Calculated properties

* initially bare Si(100), with buckled dimers (p(2×2)), then modified (added HBr: 3.4 per nm²), recoil ejection of H from the surface, kick along the outward normal to the H atom, which has 1 H-Si bond to the surface and lies 0.62 Å below the highest atom, 1.18 nm² cell at 0 K: r2SCAN length of its H-Si bond to the surface (before the kick) 1.49 Å, Bader charge of the kicked H (before the kick) -0.59 e